## monoclinic hafnia, complex of La replacing Hf and Cu in an interstitial position (La$_{\mathrm{Hf}}$–Cu$_{\mathrm{i}}$), charge -1, spin 1/2, about C1 symmetry, nucleus: La with 7 O at 2.24 to 2.46 Å, part of the defect, 3.05 Å from the atom with the most spin
PBEsol on HSE06 geometries results
remark: this charge is never the stable one
spin-up minus spin-down electron count in the atom's Voronoi cell: 0.001 electrons

## zinc-blende silicon carbide, Fe replacing Si (Fe$_{\mathrm{Si}}$), 3C polytype, charge +2, spin 1, about Td symmetry, nucleus: Si with 4 C at 1.87 to 1.92 Å, 3.11 Å from the atom with the most spin, mean of 12 alike
HSE06 results
remark: may be spin-contaminated
spin-up minus spin-down electron count in the atom's Voronoi cell: 0.011 electrons
N$_s$↑ − N$_s$↓ in the atom's PAW sphere: 0.003 electrons
site-projected net spin of p character (PAW sphere): 0.007 electrons
d contribution to the site's PAW-sphere spin magnetisation: -0.002 electrons